Calculated properties

| Compound | Space group | Method | Remark | Magnetization M [μ_B/atom] |
|---|---|---|---|---|
| AgHg24Zn7Se32 | I-42m | r²SCAN+rVV10 | - | 0.00 |
| CsPrCdTe$_{3}$ | Cmcm | HSE06+D3 | 4f moments left out | 0.00 |